Q: What does DFT (PBEsol) give for Sc3GaN4 [C2/c]?
A: The energy relative to the Pmmm order is 2.931 meV/atom.

Q: What does DFT (r2SCAN) give for IrRh [Pmm2, no. 25] (remark: doubtful)?
A: The energy relative to the Pmmm order is -10.37 meV/atom.

Task: estimate the DFT (PBE) result for GeHf3O8 [Cmcm, no. 63].
Answer: energy relative to the Pmmm order -9.676 meV/atom

Q: What does DFT (PBE) give for Pb3SSe2SnTe [Fmm2, no. 42] (remark: doubtful: it includes the strain energy of another functional's geometry)?
A: The energy relative to the Pmmm order is 5.587 meV/atom.

Task: estimate the DFT (LDA) result for GeO8Si2Sn [Amm2, no. 38] (remark: doubtful: it includes the strain energy of another functional's geometry).
Answer: energy relative to the Pmmm order -7.425 meV/atom

Task: estimate the DFT (LDA) result for BrCsGeI2 [Pmm2, no. 25] (remark: doubtful: it includes the strain energy of another functional's geometry).
Answer: energy relative to the Pmmm order 13.75 meV/atom

Q: What does rVV10 give for CrFeRh2 [I4/mmm, no. 139] (remark: doubtful: it includes the strain energy of another functional's geometry)?
A: The energy relative to the Pmmm order is 3.582 meV/atom.

Task: estimate the MACE-MPA-0 (machine-learned potential) result for CuIrNi2 [P4/mmm, no. 123].
Answer: energy relative to the Pmmm order 49.12 meV/atom